alpha-Hf was studied in r2SCAN, where its room-temperature resistivity equals 28.0 μΩ cm. Experimentally, Hf (P63/mmc) has a resistivity of 35.1 μΩ cm (hcp, 298 K).

C4OTi5 (R-3m) was studied in r2SCAN, where its room-temperature resistivity equals 74.0 μΩ cm.

Within r2SCAN, PdPt2Sn4 (R-3m) is found to have a room-temperature resistivity of 12.0 μΩ cm.

Within PBEsol, hexagonal Sc3In (P63/mmc) is found to have a room-temperature resistivity of 48.0 μΩ cm.